Calculated properties

r²SCAN predicts that ordered Ba0.5Sr0.5HfO3 (P4/mmm, no. 123) (-1.5% biaxial strain parallel to (001)) (remark: doubtful) has an elastic strain energy of 8.802 meV atom⁻¹.
PBEsol predicts that GeSi2O6 (C222) (+1% uniaxial strain along [010]) has an elastic strain energy of 0.355 meV atom⁻¹ and a uniaxial normal stress (compression negative) of 0.834 GPa.
PBE+D3(BJ) predicts that MgZnCl<sub>4</sub> (C2/m, no. 12) (+2.4% (100) biaxial strain) has an elastic strain energy of 6.275 meV atom⁻¹ and a direction-averaged in-plane stress σ<sub>ip</sub> (positive for tension) of 2.024 GPa.
EAM (force field) gives FePtNi<sub>2</sub> (P2/m, no. 10) (+1.5% (010) biaxial strain) an elastic strain energy of 1.902 meV atom⁻¹ and a direction-averaged in-plane stress σ<sub>ip</sub> (positive for tension) of 1.619 GPa.
PBEsol gives HfWO5 (Pm) (-2% biaxial strain in the (001) plane) an elastic strain energy of 11.91 meV atom⁻¹ and a direction-averaged in-plane stress σ<sub>ip</sub> (positive for tension) of -6.722 GPa.
PBE predicts that MgZnO<sub>2</sub> (P3m1, no. 156) (-1.6% [11-20] uniaxial strain) has an elastic strain energy of 1.284 meV atom⁻¹ and a uniaxial normal stress (compression negative) of -2.003 GPa.
rVV10 gives zinc-blende CdSe (-1% [110] uniaxial strain) an elastic strain energy of 0.416 meV atom⁻¹ and a uniaxial normal stress (compression negative) of -0.381 GPa.
PET-MAD-S 1.6 (machine-learned potential) predicts that Sn (Fm-3m) (+2.4% uniaxial strain along [111], other dimensions held) has an elastic strain energy of 2.606 meV atom⁻¹ and a uniaxial normal stress (compression negative) of 1.287 GPa.